Computed values

tetragonal Cd3SSe2 in I-4m2; HSE06; enthalpy of formation: -0.77 eV/atom
BaAu3In in I4mm; PBEsol; enthalpy of formation: -0.48 eV/atom
rhombohedral In3Ga4P6As in R3m; PBEsol; enthalpy of formation: -0.28 eV/atom
HgPb2Br4 in C2/m; rSCAN (remark: doubtful: it includes the strain energy of another functional's geometry); enthalpy of formation: -0.96 eV/atom
rhombohedral BaMg2Cu in R3m; MACE-MPA-0 (machine-learned potential); enthalpy of formation: -0.02 eV/atom
orthorhombic Ru3Ni2 in Cmmm; HSE06; enthalpy of formation: 0.30 eV/atom
tetragonal Ca2AuPd in P4/mmm; rev-vdW-DF2; enthalpy of formation: -0.73 eV/atom
MgLaZn2Ge2 in P-3m1; r2SCAN; enthalpy of formation: -0.47 eV/atom
triclinic CsRbSb2STe3 in P1; PET-MAD-S 1.6 (machine-learned potential); enthalpy of formation: -0.70 eV/atom
monoclinic PtCd3 in C2/m; r²SCAN+SOC; enthalpy of formation: -0.16 eV/atom
trigonal Cd3HgS3Te in P3m1; SCAN+rVV10 (remark: doubtful: it includes the strain energy of another functional's geometry); enthalpy of formation: -0.51 eV/atom
Si3Ge in C2/m; LDA; enthalpy of formation: 0.02 eV/atom
tetragonal MnSi2 in I4/mcm; PBEsol; enthalpy of formation: -0.36 eV/atom
monoclinic SrPtAs2O8 in C2/m; SevenNet-l3i5+D3(BJ) (machine-learned potential); enthalpy of formation: -1.41 eV/atom
trigonal RbKNaRhH6 in P3m1; MACE-MPA-0 (machine-learned potential); enthalpy of formation: -0.37 eV/atom
trigonal Zr2CN4 in P-3m1; PBEsol; enthalpy of formation: -1.21 eV/atom
orthorhombic MoCoRh5Ga in Pmmm; PBEsol; enthalpy of formation: -0.28 eV/atom
tetragonal SrZrAu2 in P4/mmm; AM05; enthalpy of formation: -0.52 eV/atom
trigonal NaLi2LaP2 in P-3m1; PBEsol; enthalpy of formation: -0.94 eV/atom
Li6OSI2 in Fm-3m; HSE06; enthalpy of formation: -1.51 eV/atom
SrP2O6 in C2/m; r²SCAN+D3(BJ)-ATM; enthalpy of formation: -2.35 eV/atom; vs measured: SrP2O6 (phase not stated): formation enthalpy = -587.5 kcal/mol (derived from vapour pressure data, Knudsen effusion)
trigonal CTi2 in P-3m1; PET-MAD-S 1.6 (machine-learned potential); enthalpy of formation: -0.80 eV/atom
TiMoC2 in R3m; BLYP; enthalpy of formation: -0.58 eV/atom
tetragonal SrCu2Se2 in I4/mmm; PBEsol; enthalpy of formation: -0.84 eV/atom